Crystal	Symmetry	System	Functional	Remark	Initial-state shift in Al 2p core-electron binding energy (ΔCEBE) from its perfect-crystal value, for a single atom 2.8 Å from the defect center [eV]	Al 2p core-electron binding energy shift ΔCEBE referenced to defect-free bulk (initial-state model, mean of 3 atoms at a distance of 2.9 Å from the defect centre) [eV]	Al 2p core-electron binding energy shift ΔCEBE referenced to defect-free bulk (initial-state model, mean of 2 atoms at a distance of 3.3 Å from the defect centre) [eV]
alpha-Al2O3	R-3c	Sb on Al's site, charge +2	r²SCAN	such values missed their lab check, which had only other elements	1.20	0.96	0.77